Compound, Space group, Theory, net magnetization [μB/atom]
YCo6P4, No. 187, r2SCAN, 0.00